Computed values

Within DFT (PBEsol), the Σ67 (337)[1-10] symmetric tilt grain boundary in rock-salt MgO (remark: not checked against measurements) is found to have a work of separation of 2.11 J/m^2.
polar orthorhombic (Pca21) HfO2 with S on 6.25% of the anion sites (stress-free, Hf32O60S4 cell, lowest unconstrained path found for polarization reversal in 32 formula units) was studied in r²SCAN+rVV10 (remark: not checked against measurements), where its polarization reversal barrier equals 30.1 meV per formula unit.
An O atom (bonded to 2 Ga and 2 Zn; 3.27 Å from the defect) at an O vacancy with one H 2.1 Å away (charge -1; as H on metal; the missing O was bonded to 2 In, 1 Ga and 1 Zn; the metals nearest to the vacant site are In at 1.3 Å, In at 2.1 Å, Ga at 2.3 Å, Zn at 2.7 Å and Ga at 3.4 Å) in a-InGaZnO₄ (cooling rate 3 K/ps) was studied in HSE06 on r²SCAN geometries (remark: such values missed their lab check; a learned potential made the glass; metals trap two of the electrons, and in HSE06 such forms are almost never as stable as charge +1), where its ¹⁷O QCC (C_Q) equals 2.75 MHz.
Within r²SCAN+rVV10//rev-vdW-DF2, SiH₂I₂* dissociation to SiH₂I* + I* on the (111) face of Si-terminated CoSi₂ carrying 6.3 CH₂CHCH₂ per nm² (1.12 nm² surface supercell) (remark: not checked against measurements; the surface itself rearranges; the layer rearranges into a higher form than its reference, and a lower one may exist; the search may have missed a lower arrangement of the layer) is found to have a reaction energy for separately adsorbed reactants and products of 1.63 eV.
the elementary step SiH₃N(CH₃)₂* → N(CH₃)₂* + SiH₃* on NiSi(111) (Ni/Si termination) precovered with 1.9 acetylacetonate per nm² (1.54 nm² cell, acac: acetylacetonate) was studied in optB88-vdW//rev-vdW-DF2 (remark: the same calculation in rev-vdW-DF2 missed its lab check on clean surfaces' barriers; no saddle, and the path may rise further), where its apparent barrier along the proposed path, referenced to the gas-phase reactant equals -0.15 eV.
Within r²SCAN+rVV10, the band of the bend of OH bonded to two Hf (the 2nd highest in wavenumber of 4 such; one mode per cell) at the reacting site after the step O-HfCl3* + H2O → O-HfCl2(OH)* + HCl (earlier: HfCl4 binds at O-H and loses Cl as HCl) on hydroxylated m-HfO₂(-111) (2.3 terminal OH and 2.3 μ-OH per nm²) (1.3 nm² supercell) (remark: not checked against measurements; the product may have lower forms) is found to have a per-cell infrared absorption intensity for light polarized normal to the surface of 75 km/mol.
Within DFT (r2SCAN), B trapped at a vacancy in Au in Fm-3m (B next to 5 Au) (remark: not checked against measurements) is found to have a binding energy E_b between the vacancy and the B interstitial (zero-point vibrations omitted, positive if binding is favourable) of 0.17 eV and a vacancy trapping energy of interstitial boron with zero-point correction (positive when trapping is favorable) of 0.17 eV.
The reaction O-W(NtBu)2(NMe2)* + H2O → O-W(NtBu)(NHtBu)(NMe2)(OH)* (addition across a double bond; following O-H* + W(NtBu)2(NMe2)2 → O-W(NtBu)2(NMe2)* + HNMe2; the grafted W is bonded to one O of the surface) on α-cristobalite SiO2(101) with 4.9 single silanols per nm² (1.63 nm² cell) was studied in transition-state theory on HSE06-D3(BJ)//r²SCAN+rVV10 (remark: not checked against measurements), where its log10 of the reaction rate per free site (s⁻¹) from the gas phase at 1 Torr and 100 °C equals 3.1, its log10 of the reaction rate per free site (s⁻¹) from the gas phase at 1 Torr and 200 °C equals 2.8, its log10 of the reaction rate per free site (s⁻¹) from the gas phase at 1 Torr and 300 °C equals 2.6, its log10 of the reaction rate per free site (s⁻¹) from the gas phase at 1 Torr and 400 °C equals 2.5, its base-10 logarithm of the forward reaction rate constant (s⁻¹) from the adsorbed complex at 100 °C equals 4.8 and its base-10 logarithm of the forward reaction rate constant (s⁻¹) from the adsorbed complex at 200 °C equals 6.4.
Vanadium incorporated on the indium sublattice in c-In₂O₃ (charge +1, spin 1/2, on the In site with 6 O at a mean 2.19 Å, about C2 symmetry, nucleus: In with 6 O at 2.11 to 2.26 Å, 3.83 Å from the atom with the most spin, mean of 2 alike) was studied in hybrid DFT (HSE06) (remark: the isotropic part lacks core polarization), where its A_iso(¹¹⁵In) equals 17.9 MHz and its ¹¹⁵In dipolar hyperfine coupling T (A∥ = A_iso + 2T) equals 0.55 MHz.
the clean Cu(100) surface after uptake of 11.8 S atoms/nm² (surface unit cell of 1.01 nm²) was studied in r²SCAN+rVV10 (remark: a rebuilt layer, which a real surface needn't reach; from a provisional projection), where its initial mean ICOHP of intact Cu–Cu backbonds, surface Cu later bonded to 1 added S equals -0.82 eV and its mean ICOHP of the intact Cu–Cu back bonds after modification, for surface Cu bonded to 1 added S equals -0.83 eV.
Within DD-PBE0 on HSE06 geometries, Hf on Ga's site next to Li on Ga's site in beta-Ga2O3 in C2/m (charge 0, spin 1/2, on the Ga site with 6 O at a mean 2.00 Å and the Ga site with 6 O at a mean 2.00 Å, about C1 symmetry, nucleus: Ga with 4 O at 1.81 to 1.90 Å, 1.9 Å from the atom with the most spin) (remark: the isotropic part lacks core polarization) is found to have an A_iso(⁶⁹Ga) of -85.1 MHz and a ⁶⁹Ga anisotropic hyperfine parameter b (A∥ = a + 2b) of 2.36 MHz.
One triplet O2 molecule in ZrO₂ in non-crystalline form (most favorable site in one cell, center to nearest glass atom 2.18 Å before insertion, shortest contact after insertion 2.39 Å for O–O) was studied in r²SCAN+rVV10 (remark: not checked against measurements; a learned potential made the glass; the search can miss sites where the gas takes an electron or reacts), where its insertion energy (from the gas phase, negative when bound) equals 0.67 eV and its ZPE term in the dissolution energy equals 0.05 eV.
Within r²SCAN+rVV10, a short-circuited W(110)/ZrO₂(001)/W(110) capacitor with a polar Pca2_1 film (8 cation planes thick, bcc W strained to fit the film, abrupt single-domain model, polarization counted from cubic fluorite, with 1/2 F added for each outermost cation at its top interface, polarized toward the top interface) (remark: the same calculation in HSE06 missed its lab check) is found to have a conduction-band offset from the electrode Fermi level (P away from the interface) of 1.58 eV, an electron barrier Φ_e at the interface with positive bound polarization charge of 1.74 eV, an E_F − E_V at the interface that the polarisation points away from of 2.83 eV and a hole barrier Φ_h at the interface with positive bound polarization charge of 2.67 eV.
An In atom (bonded to 5 O and 1 H; to 5 O without the defect; 2.01 Å from the defect) at interstitial H (charge -1; as H on metal; nearest metals In at 1.7 Å, In at 2.0 Å, In at 3.0 Å, In at 3.3 Å and In at 3.4 Å) in amorphous indium gallium oxide with an atomic In:Ga ratio of 3:1 was studied in DFT (r2SCAN) (remark: not checked against measurements; a learned potential made the glass; usually not the lowest form at this charge; without the cell's charged background, about 0.2 eV higher per unit of positive charge; with the core hole its sign may differ), where its initial-state In 1s binding energy relative to the average for indium in the defect-free film equals 0.27 eV and its In 1s binding energy shift in the initial-state approximation, relative to the same atom without the defect equals -0.09 eV.
The Pd(Si) defect in beta-Si₃N₄ (charge +1, spin 1/2, about Cs symmetry, nucleus: N with 3 Si at 1.71 to 1.73 Å, 4.39 Å from the atom with the most spin) was studied in PBEsol on HSE06 geometries, where its isotropic part of the nitrogen-14 hyperfine tensor equals 3.25 MHz, its ¹⁴N anisotropic hyperfine constant b (A∥ = a + 2b) equals 1.56 MHz, its C_Q(¹⁴N) equals -1.82 MHz and its Voronoi atomic spin population ρ equals 0.030 electrons.
a free-standing (001) film of 6 cation layers cut from monoclinic (P21/c) Hf0.5Zr0.5O2 (Hf and Zr in alternate planes, 2×1 cell, bare, doped with 1 Be for Hf and 1 O vacancy per 53 Å² cell, dopants in the second cation layer at the face with the lower vacuum level before doping) was studied in one-shot HSE06 on r²SCAN+rVV10 orbitals and geometries (remark: the same calculation in r2SCAN+rVV10 missed its lab check), where its Be segregation energy relative to the film center, negative when favorable equals -0.815 eV per Be.